First-principles data

[RPBE] Ge diffusion along the Σ11 (113)[1-10] symmetric tilt grain boundary in fcc Cu (remark: the same calculation in r2SCAN missed its lab check): ΔE_seg (reference: most stable solute site in bulk Cu, negative = segregation favored) = -0.11 eV